rubidium indium diselenide [C2/c] by HSE06 => calculated minimum direct energy gap 2.60 eV, calculated energy gap including spin-orbit interaction 2.47 eV, calculated direct band gap with SOC 2.47 eV
Ca2WN3 [P-1] by HSE06 => calculated minimum direct energy gap 1.86 eV, calculated energy gap including spin-orbit interaction 1.76 eV, calculated direct band gap with SOC 1.86 eV